Calculated properties

ωB97X-D3(BJ) run on gaseous TeEt2, name: diethyltellurium finished: Te-C distance (center to ligand) = 2.131 Å, C-Te-C angle = 96 degrees
ωB97X-D3(BJ) run on gaseous TeMe2⁺, doublet, cation of: dimethyltellurium finished: Te-C distance (center to ligand) = 2.100 Å, C-Te-C angle = 96 degrees
ωB97X-D3(BJ) run on gaseous Te(vinyl)Cl, name: chloro(vinyl)tellurium finished: Te-C distance (center to ligand) = 2.080 Å, Te-Cl distance = 2.320 Å, C-Te-Cl angle = 97 degrees
ωB97X-D3(BJ) run on gaseous TeMe(SMe), name: (methanethiolato)(methyl)tellurium finished: Te-C distance (center to ligand) = 2.130 Å, Te-S distance = 2.347 Å, C-Te-S angle = 97 degrees
PBE0-D3(BJ) run on gaseous TeMe(OiPr) finished: Te-C distance (centre to ligand) = 2.128 Å, Te-O distance (centre to ligand) = 1.959 Å, intrinsic atomic orbital charge on the central Te = 0.57 e, Bader charge on the central Te = 0.78 e
ωB97X-D3(BJ) run on gaseous TeMe(SiH3)⁺, doublet, cation of: methyl(silyl)tellurium finished: Te-C distance = 2.114 Å, Te-Si distance = 2.547 Å, C-Te-Si angle = 95 degrees
ωB97X-D3(BJ) run on gaseous Te(iPr)2⁺, doublet, cation of: diisopropyltellurium finished: Te-C distance (center to ligand) = 2.132 Å, C-Te-C angle = 100 degrees
ωB97X-D3(BJ) run on gaseous TeMe(SMe)⁻, doublet, anion of: (methanethiolato)(methyl)tellurium finished: Te-C distance (center to ligand) = 2.145 Å, Te-S distance = 2.892 Å, C-Te-S angle = 82 degrees
ωB97X-D3(BJ) run on gaseous Te(tBu)F, name: (tert-butyl)fluorotellurium finished: Te-C distance (center to ligand) = 2.138 Å, Te-F distance = 1.923 Å, C-Te-F angle = 94 degrees
ωB97X-D3(BJ) run on gaseous Te(tBu)F⁺, doublet, cation of: (tert-butyl)fluorotellurium finished: Te-C distance (center to ligand) = 2.132 Å, Te-F distance = 1.857 Å, C-Te-F angle = 96 degrees
PBE0-D3(BJ) run on gaseous Te(vinyl)2 finished: Te-C distance (centre to ligand) = 2.088 Å, intrinsic atomic orbital charge on the central Te = 0.40 e, Bader charge on the central Te = 0.57 e
ωB97X-D3(BJ) run on gaseous Te(vinyl)Cl⁺, doublet, cation of: chloro(vinyl)tellurium finished: Te-C distance (center to ligand) = 2.038 Å, Te-Cl distance = 2.247 Å, C-Te-Cl angle = 100 degrees